First-principles data

Compound	Case	Method	Remark	Site-averaged initial-state O 1s CLBE shift relative to the same sites without the defect [eV]
a-InGaZnO₄ cooled at a rate of 270 × 10¹² K/s	11 O atoms (those within 4 Å of the defect) at an O vacancy (charge 0; the missing O was bonded to 2 In, 1 Ga and 1 Zn; nearest metals Ga at 1.6 Å, In at 1.9 Å, Zn at 2.0 Å, In at 2.3 Å and In at 3.6 Å)	r2SCAN meta-GGA	not checked against measurements; a learned potential made the glass	0.09